Calculated properties

Crystal; Functional; Remark; Thermochemical threshold energy at 0 K [eV]
the gas-phase dissociative ionization e⁻ + SiCl2(NH2)2 → SiCl(NH2)2⁺ + Cl + 2 e⁻; B2GP-PLYP-D3(BJ)//ωB97X-D3(BJ); not checked against measurements; 11.01
dissociative electron ionisation of an isolated SiF2(NH2) molecule into SiF(NH2)⁺, atomic fluorine and 2 outgoing electrons; ωB97M-V//ωB97X-D3(BJ); not checked against measurements; 13.72